Calculated properties

Cr2MnTa (F-43m), biaxially strained by +2.4% in the (111) plane, cell otherwise fixed | LDA | density of states within about 0.2 eV of the Fermi level: 0.759 states/eV per atom | mean Fermi velocity: 2.267 10⁵ m/s
B4NiTa (Cmmm) | HSE06 | computed band gap: 0.00 eV
H2KPtRb (R3m) | LDA | bulk modulus: 19 GPa
InO4Rh (P2_1/c) | GGA-PBEsol | formation energy: -1.02 eV per atom
Al4GaPdSc (P4/mmm) | r²SCAN | density of states within about 0.2 eV of the Fermi level: 0.282 states/eV per atom
KN3 (potassium azide) (P4/mmm) | DD-RSH-CAM | computed band gap: 7.30 eV
AgPt3 (P4/mmm) | GGA-PBEsol | formation energy: 0.03 eV per atom
AsTiZr (I4/mmm) | r²SCAN | lattice constant a: 3.778 Å | lattice constant c: 14.88 Å | density: 6.694 g/cm³ | mean distance to the nearest neighbour: 2.713 Å | shortest distance from As to its first shell of neighbours: 2.694 Å | longest distance from As to its first shell of neighbours: 2.853 Å; vs measured: a = 3.793, c = 14.802 Å (La2Sb type)
Cd5Se5SnTe (P3m1) | GGA-PBEsol | bulk modulus: 66 GPa
wurtzite CdS (P63mc), at 3 GPa | mBEEF | computed smallest direct gap: 2.021 eV; vs measured: CdS (wurtzite, P63mc) at ambient pressure: band gap 2.41 eV (300 K)
MgSe2 (Pnnm) | HSE06 | computed smallest direct gap: 2.220 eV
Hf4PdPt3Ge4 (P-43m), on the lattice of Ti4PdPt3Ge4 | DD-r2SCANH | computed smallest direct gap: 1.424 eV
AsAu2O8P (C2) | vdW-DF2 (remark: doubtful: it relaxed to a cell whose proportions differ from the given one's by over 8%) | volume: 15.6 Å³ per atom
Al3BaH3Sn3Sr2 (R3) | r²SCAN | electron effective mass: 0.30 electron masses
Mg2Sb2O7 (C2/m) | HSEsol | lowest optical phonon at the zone centre (negative if imaginary): 74.97 cm⁻¹
B2 rhodium aluminide (Pm-3m), ε_biax = -1% in the (110) plane | GGA-PBEsol | volume: 13.0 Å³ per atom